First-principles data

Cu2CdSiS3Se in Cm, no. 8, (010) slab, 15.5 Å thick by r²SCAN+D3(BJ)-ATM -> ionization energy 5.68 eV
Li4IrO4 in I4/m, no. 87 by DFT (PBEsol) (remark: not the ground state) -> shear modulus (Hill average) 23.22 GPa, Young's modulus (Hill average) 61.28 GPa, elastic constant C11 68.26 GPa, elastic constant C12 37.34 GPa, elastic constant C13 63.18 GPa, elastic constant C33 107.4 GPa
In5P2AsSb2 in F222, no. 22, Fe substituting for In (FeIn) (next to 4 Sb), 1/15 substitution by r²SCAN+rVV10 (remark: doubtful: the moment doesn't fit the electron count, so bands are partly filled on this k-mesh) -> net spin moment of the cell 3.667 μB, largest spin moment on one atom 3.205 μB
Ga4Al2AsSb5 in P1, no. 1, Sn substituting for Ga (SnGa) (next to 4 Sb), 1/12 substitution by r²SCAN+SOC (remark: doubtful: it includes the strain energy of another functional's geometry) -> substitution energy 1.22 eV
SrNi4O8 in R-3m, no. 166 by DFT (r2SCAN) (remark: doubtful: it includes the strain energy of another functional's geometry) -> energy of formation -1.39 eV/atom
BaAuNiSn2 in P4/nmm, no. 129, (100) slab, 9.4 Å thick by SevenNet-l3i5 (machine-learned potential) -> surface energy 0.44 J/m2
PdSnF6 in P-31c, no. 163 by PBEsol+DMFT -> largest lasting moment of a d shell in the paramagnet 1.852 μB, largest instantaneous moment of a d shell 1.889 μB
KMnF3 in Pnma, Ni substituting for Mn, 1 in 8 by DFT (r2SCAN) (remark: not the ground state) -> net spin moment of the cell 37 μB, largest spin moment on one atom 4.424 μB